Calculated properties

We ran r2SCAN meta-GGA on polar orthorhombic (Pca21) Hf0.5Zr0.5O2 with Ga on 6.25% of the cation sites and compensating vacancies on 1.56% of the O sites (stress-free, one quasi-random Hf15Zr15Ga2O63 cell) (remark: not checked against measurements) and found that its mean optical permittivity is 4.81.
When a Zn atom (bonded to 5 O at 1.98 to 2.38 Å) in amorphous multicomponent oxide with In, Ga and Zn cations in a mole ratio of 5:1:6 (no defects, quench #1) is calculated with LAK on r2SCAN geometries (remark: such values missed their lab check; a learned potential made the glass), the quadrupole coupling C_Q of ⁶⁷Zn is 18.9 MHz.
When the gas-phase ligand exchange AlH(CH3)2 + SiH2I2 → Al(CH3)2I + SiH3I is calculated with ωB97M-V//ωB97X-D3(BJ) (remark: not checked against measurements), the activation enthalpy at 298 K (from separated reactants, singlet path) is -0.9 kJ/mol.
When an O atom (bonded to 3 In and 1 Zn at 2.01 to 2.33 Å) in amorphous In-Ga-Zn oxide (In:Ga:Zn = 4:1:1) (defect-free, quenched sample 3) is calculated with r2SCAN meta-GGA (remark: such values missed their lab check; a learned potential made the glass), the quadrupole coupling C_Q of ¹⁷O is 2.11 MHz and the field-gradient asymmetry η is 0.79.
When the etch reaction ZrF4(s) + 2 THF(g) → ZrF4(THF)2(g) of ZrF4(s) [C2/c] is calculated with r2SCAN+rVV10, the overall reaction energy per atom removed is 0.62 eV.
When the reaction O-H* + Hf(NMe2)4 → O-Hf(NMe2)3* + HNMe2 (Hf(NMe2)4 = tetrakis(dimethylamido)hafnium) at a full inhibitor layer of bis(dimethylamino)dimethylsilane (bound by SiMe2(NMe2)2 + H* → SiC4H12N* + C2H7N; 0.7 per nm²) on methylated a-SiO2 slab modeling SiOCH, bearing 2.8 Si-CH3 groups and 1.4 OH groups per nm² (1.45 nm² periodic slab, gas held at 10 Pa) is calculated with transition-state theory on optB88-vdW//r2SCAN+rVV10 (remark: not checked against measurements; from a constrained structure, not a true saddle; one patch of a glass that a learned potential made; the slab may have a lower form; the top may be a constrained point on the way into the layer; with estimated vibrations), the Arrhenius activation energy of the reaction from the adsorbed state (250 °C) is 0.57 eV, the log10 of the rate constant of the reaction from the adsorbed state in s⁻¹ (250 °C) is 4.4, the log10 of the reverse rate constant in s⁻¹ (250 °C) is -0.7 and the log10 of the reaction probability per collision (250 °C) is -4.9.
When the gas-phase dissociative ionization e⁻ + SiFBrI → SiFI⁺ + Br + 2 e⁻ is calculated with CCSD(T)//ωB97X-D3(BJ) (remark: not checked against measurements), the thermochemical threshold energy at 0 K is 11.51 eV.
We ran r2SCAN+rVV10 on Ga2Cl6 adsorbed on the hydroxylated α-Al2O3 (0001) surface (15.3 bridging OH nm⁻²) (undissociated, 0.73 molecules/nm²) (remark: partly dissociated, with a bond stretched by over 18%; at best metastable, as a reacted form is lower in r2SCAN+rVV10) and found that its deformation energy of the surface is 1.53 eV, its deformation energy of the adsorbate is 3.41 eV, its interaction energy of the deformed adsorbate and surface is -7.53 eV and its nonlocal dispersion term of the adsorption energy is -0.66 eV.